{"formula": "m-HfO₂(001) between two Ti₃AlC(001) contacts", "case": "Hf atom (bonded to 5 O at 1.95 to 2.43 Å; 4.1 Å from the defect's centre; 2.7 Å into the monoclinic HfO2(001) from the electrode's outer plane) at a Ti vacancy (in the electrode's outer plane) in a stack", "xc": "r2SCAN", "remark": "one small model of the interface; atoms move off their sites; the stack's own moments are left out", "net atomic charge of Hf from Bader analysis of the ground state [e]": 2.33, "electron gain on the core-hole atom in bands within about 1 eV of the Fermi level": 0.62}